Q: What does DD-r2SCAN give for an Al–N defect pair (Al_Si–N_Si) in c-Si (ground-state structure at each charge state q)?
A: The lowest principal elastic dipole moment at charge -1 and EF = Ev (positive sign: defect expands the lattice) is -14.3 eV, the elastic dipole P_mid (intermediate eigenvalue, positive for outward expansion of the crystal), charge -1, EF = VBM is -13.4 eV and the largest elastic dipole eigenvalue at charge -1, Fermi energy at the valence-band maximum (positive if the lattice expands) is 1.6 eV.

Q: What does r²SCAN give for Sn on the Ga site (Sn_Ga) in wurtzite GaN in P63mc (ground-state structure at each charge state q) (remark: not checked against measurements)?
A: The lowest principal elastic dipole moment at charge +1 and EF = Ev (positive sign: defect expands the lattice) is 6.4 eV, the elastic dipole P_mid (intermediate eigenvalue, positive for outward expansion of the crystal), charge +1, EF = VBM is 9.9 eV and the largest elastic dipole eigenvalue at charge +1, Fermi energy at the valence-band maximum (positive if the lattice expands) is 9.9 eV.

Task: estimate the DD-r2SCAN result for a N–Si defect pair (N_O–Si_Hf) in o-HfO2 in Pca21 (ground-state structure at each charge state q) (remark: not checked against measurements).
Answer: lowest principal elastic dipole moment at charge +3 and EF = Ev (positive sign: defect expands the lattice) -9.6 eV, elastic dipole P_mid (intermediate eigenvalue, positive for outward expansion of the crystal), charge +3, EF = VBM -1.3 eV and largest elastic dipole eigenvalue at charge +3, Fermi energy at the valence-band maximum (positive if the lattice expands) 1.2 eV

Q: What does HSE06 give for a vacancy–Li defect pair (v_Si–Li_i) in quartz (SiO2) in P3221 (ground-state structure at each charge state q) (remark: the supercell may bias an open shell's anisotropy; not checked against measurements)?
A: The lowest principal elastic dipole moment at charge -2 and EF = Ev (positive sign: defect expands the lattice) is -7.0 eV, the elastic dipole P_mid (intermediate eigenvalue, positive for outward expansion of the crystal), charge -2, EF = VBM is 3.0 eV and the largest elastic dipole eigenvalue at charge -2, Fermi energy at the valence-band maximum (positive if the lattice expands) is 11.1 eV.

Q: What does r²SCAN give for Br on the O site (Br_O) in bixbyite In2O3 in Ia-3 (ground-state structure at each charge state q) (remark: the supercell may bias an open shell's anisotropy; not checked against measurements)?
A: The lowest principal elastic dipole moment at charge +2 and EF = Ev (positive sign: defect expands the lattice) is 14.0 eV, the elastic dipole P_mid (intermediate eigenvalue, positive for outward expansion of the crystal), charge +2, EF = VBM is 16.7 eV and the largest elastic dipole eigenvalue at charge +2, Fermi energy at the valence-band maximum (positive if the lattice expands) is 25.4 eV.

Task: estimate the HSE06 result for a Si–vacancy defect pair (Si_N–v_N) in beta-Si3N4 (ground-state structure at each charge state q) (remark: not checked against measurements).
Answer: lowest principal elastic dipole moment at charge -2 and EF = Ev (positive sign: defect expands the lattice) -2.5 eV, elastic dipole P_mid (intermediate eigenvalue, positive for outward expansion of the crystal), charge -2, EF = VBM 19.4 eV and largest elastic dipole eigenvalue at charge -2, Fermi energy at the valence-band maximum (positive if the lattice expands) 34.9 eV

Task: estimate the DD-r2SCAN result for Mo on the Al site (Mo_Al) in wurtzite AlN in P63mc (ground-state structure at each charge state q) (remark: not checked against measurements).
Answer: lowest principal elastic dipole moment at charge +1 and EF = Ev (positive sign: defect expands the lattice) 6.4 eV, elastic dipole P_mid (intermediate eigenvalue, positive for outward expansion of the crystal), charge +1, EF = VBM 6.4 eV and largest elastic dipole eigenvalue at charge +1, Fermi energy at the valence-band maximum (positive if the lattice expands) 8.8 eV

Q: What does DD-r2SCAN give for a H–H defect pair (H_i–H_i) in 4H-SiC in P63mc (ground-state structure at each charge state q) (remark: not checked against measurements)?
A: The P_min (q = 0), lowest principal value of the elastic dipole tensor Pij (P > 0 for expansion) is 5.5 eV, the P2 (q = 0), elastic dipole tensor eigenvalue with P1 ≤ P2 ≤ P3 (positive for expansion) is 7.2 eV and the largest principal value of the elastic dipole tensor in charge state 0 (positive for lattice expansion) is 7.2 eV.

Q: What does HSE06 give for Zn on the Si site (Zn_Si) in orthorhombic Si2N2O in Cmc21 (ground-state structure at each charge state q) (remark: the supercell may bias an open shell's anisotropy; not checked against measurements)?
A: The P_min (q = 0), lowest principal value of the elastic dipole tensor Pij (P > 0 for expansion) is 4.2 eV, the P2 (q = 0), elastic dipole tensor eigenvalue with P1 ≤ P2 ≤ P3 (positive for expansion) is 10.2 eV and the largest principal value of the elastic dipole tensor in charge state 0 (positive for lattice expansion) is 11.0 eV.

Q: What does r²SCAN give for a He interstitial defect (He_i) in monoclinic ZrHfO4 in Pc (ordered phase of the alloy, lowest-energy point on the hopping path) (remark: a rival form or path lies close; not checked against measurements)?
A: The P_min (q = 0), lowest principal value of the elastic dipole tensor Pij (P > 0 for expansion) is 4.2 eV, the P2 (q = 0), elastic dipole tensor eigenvalue with P1 ≤ P2 ≤ P3 (positive for expansion) is 5.8 eV and the largest principal value of the elastic dipole tensor in charge state 0 (positive for lattice expansion) is 7.6 eV.

Task: estimate the HSE06 result for a B–F defect pair (B_Mg–F_O) in cubic MgO in Fm-3m (ground-state structure at each charge state q) (remark: the supercell may bias an open shell's anisotropy; not checked against measurements).
Answer: lowest principal elastic dipole moment at charge +1 and EF = Ev (positive sign: defect expands the lattice) -0.6 eV, elastic dipole P_mid (intermediate eigenvalue, positive for outward expansion of the crystal), charge +1, EF = VBM 1.0 eV and largest elastic dipole eigenvalue at charge +1, Fermi energy at the valence-band maximum (positive if the lattice expands) 9.1 eV

Task: estimate the DD-r2SCAN result for Pd on the Ga site (Pd_Ga) in monoclinic Ga2O3 (ground-state structure at each charge state q) (remark: the supercell may bias an open shell's anisotropy; not checked against measurements).
Answer: lowest principal elastic dipole moment at charge -1 and EF = Ev (positive sign: defect expands the lattice) 8.8 eV, elastic dipole P_mid (intermediate eigenvalue, positive for outward expansion of the crystal), charge -1, EF = VBM 11.3 eV and largest elastic dipole eigenvalue at charge -1, Fermi energy at the valence-band maximum (positive if the lattice expands) 13.4 eV